{"compound": "cubic ZnCdIn4O8", "space_group": "F-43m", "method": "DFT-LDA", "remark": "doubtful: it includes the strain energy of another functional's geometry", "energy of mixing ΔE_mix (reference states: CdIn2O4 and ZnIn2O4, both in space group Fd-3m) [meV atom⁻¹]": 11.21}